Calculated properties

The (001) surface plane of α-NaVO3 (thickness t = 8.3 Å) was studied in GGA-PBE (remark: doubtful: it includes the strain energy of another functional's geometry), where its E_surf equals 0.4 J m⁻². Within r2SCAN+D3(BJ), the (010) surface plane of InGa3N4 in Cm (thickness t = 4.9 Å) (remark: doubtful: it includes the strain energy of another functional's geometry) is found to have an E_surf of 2.1 J m⁻². Within GGA-PBE, the (110) surface of Al in Fm-3m (14.2 Å film) (remark: doubtful: it includes the strain energy of another functional's geometry) is found to have an E_surf of 1.0 J m⁻². When Al (Fm-3m) is measured, the mean surface energy is 0.98 J/m². Within SevenNet-0 (machine-learned potential), the (100) surface plane of FeNiB2 in I-4m2 (thickness t = 7.4 Å) is found to have an E_surf of 2.0 J m⁻². Within SCC-DFTB (tight binding), the (001) surface plane of Ag in Fm-3m (thickness t = 6.2 Å) is found to have an E_surf of 1.3 J m⁻². In experiments on Ag (Fm-3m), the mean surface energy is 1.14 J/m² (crystal-vapor). Within LDA (VWN), the (110) surface plane of Pd in Fm-3m (thickness t = 8.2 Å) (remark: doubtful: it includes the strain energy of another functional's geometry) is found to have an E_surf of 2.3 J m⁻². When Pd (fcc, Fm-3m) is measured, the mean surface energy is 2.1 J/m². Within PET-OMat-S (machine-learned potential), the (11-20) surface of Sn3CGe2 in P3m1 (6.1 Å film) is found to have an E_surf of 0.3 J m⁻². The (11-20) surface of Hf5Zr in P-6m2 (6.3 Å film) was studied in PET-MAD-S 1.6 (machine-learned potential), where its E_surf equals 2.1 J m⁻². Within GGA-PBEsol, the (10-10) surface of Pd3PtTe4 in P-3m1 (7.2 Å film) is found to have an E_surf of 0.5 J m⁻². The (100) surface plane of CoNiAl2 in I4/mmm (thickness t = 8.1 Å) was studied in EAM (force field), where its E_surf equals 2.4 J m⁻². The (001) surface plane of wolframite InTaO4 in P2/c (thickness t = 10.4 Å) was studied in MACE-MPA-0+D3(BJ) (machine-learned potential), where its E_surf equals 1.5 J m⁻². Within PBE+rVV10L, the (001) surface of NbCrP in Pnma (3.7 Å film) (remark: doubtful: it includes the strain energy of another functional's geometry) is found to have an E_surf of 2.6 J m⁻².